r2SCAN run on trigonal F6 Rb2 Re1 [P-3m1] finished: electron mass m* in the basal (ab) plane = 22 m_0
r2SCAN run on Rb5Hf2F13 [C2/m] finished: electron effective mass in a direction tilted 9 degrees from the a axis = 0.58 m_0, me* (9° from c*) = 0.59 m_0, electron m* (∥ b) = 0.61 m_0
r2SCAN run on orthorhombic As1 Ba1 Cl1 O2 [Cmcm] finished: electron effective mass me* along the c direction = 0.46 m_0, electron effective mass along the a axis = 1.5 m_0, electron m* (∥ b) = 7.2 m_0
r2SCAN run on rhombohedral As6 O24 Sr1 Ti4 [R-3] finished: electron mass m* in the basal (ab) plane = 7.2 m_0, electron effective mass me* along the c direction = 28 m_0
r2SCAN run on monoclinic Mg1 S2 Zn1 [Cm] finished: electron m* (∥ b) = 0.23 m_0, me* (11° from c*) = 0.26 m_0, electron effective mass in a direction tilted 11 degrees from the a axis = 0.27 m_0
r2SCAN run on tetragonal Ag1 F6 V1 [P42/mcm] finished: electron mass m* in the basal (ab) plane = 32 m_0, electron effective mass me* along the c direction = 16 m_0
r2SCAN run on AgRhS2 [P3m1] finished: electron mass m* in the basal (ab) plane = 0.33 m_0, electron effective mass me* along the c direction = 0.35 m_0
r²SCAN+rVV10 run on C10H14N4S2 [P21/c] finished: me* (17° from c*) = 2.1 m_0, electron effective mass in a direction tilted 17 degrees from the a axis = 3.3 m_0, electron m* (∥ b) = 4.7 m_0
r2SCAN run on rhombohedral Cr3 Ga1 Hf1 Se8 [R3m] finished: electron mass m* in the basal (ab) plane = 0.25 m_0, electron effective mass me* along the c direction = 0.70 m_0
r²SCAN+U run on Rb2CuCoCl6 [C2/m] finished: electron effective mass me* along the c direction = 1.4 m_0, electron m* (∥ b) = 1.7 m_0, me* (⊥ bc) = 7.2 m_0
r²SCAN+U run on monoclinic Cr2 O7 Sc2 [C2/m] finished: electron m* (∥ b) = 2.3 m_0, me* (2° from c*) = 5.6 m_0, electron effective mass in a direction tilted 2 degrees from the a axis = 11 m_0
r²SCAN+U run on triclinic Mn2 O11 P3 [P-1] finished: electron effective mass along a direction 10° from [1−1−1] = 1.6 m_0, electron effective mass in a direction tilted 14 degrees from the a axis = 3.4 m_0, electron effective mass along a direction 19° from [01−1] = 11 m_0
r2SCAN run on orthorhombic Ga1 K1 O6 Se2 [Pnma] finished: electron m* (∥ b) = 0.41 m_0, electron effective mass along the a axis = 0.47 m_0, electron effective mass me* along the c direction = 0.72 m_0
r²SCAN+U+rVV10 run on monoclinic Cl3 Cs1 Ti1 [C2/m] finished: electron m* (∥ b) = 8.3 m_0, electron effective mass in a direction tilted 2 degrees from the a axis = 15 m_0
r2SCAN run on monoclinic Au1 Cu1 Se4 [P21/m] finished: effective mass of electrons at an angle of 4° to the crystallographic c axis = 0.16 m_0, CB effective mass me* at 4° from the a* direction = 0.59 m_0, electron m* (∥ b) = 1.8 m_0
r2SCAN run on hexagonal Eu2O3 finished: electron mass m* in the basal (ab) plane = 14 m_0